Simulation summary

Q: What does DFT (r2SCAN) give for a (0001)-oriented surface of Ca2PdAuAs2 (No. 187) (outermost layer a half layer of Ca, subsurface PdAs)?
A: The E_vac − EF is 2.1 eV.

Task: estimate the DFT (r2SCAN) result for a small hole polaron in SrMgNiH4 (No. 198).
Answer: self-trapping energy EST 0.25 eV, trap level above the valence band edge 0.62 eV and energy cost of the lattice distortion 0.37 eV